{"compound": "diamond cubic Si", "space_group": "No. 227", "system": "Cu_i defect, charge 0, spin 1/2, about Td symmetry, nucleus: Si with 4 Si at 2.36 Å, 7.09 Å from the atom with the most spin, mean of 4 alike", "method": "r²SCAN on HSE06 geometries", "remark": "probably depends on the cell's size; rough, as it's sensitive to the k-mesh; the isotropic part lacks core polarization", "isotropic ²⁹Si hyperfine coupling a [MHz]": -6.23, "axial ²⁹Si hyperfine coupling b (A∥ = a + 2b) [MHz]": -0.08}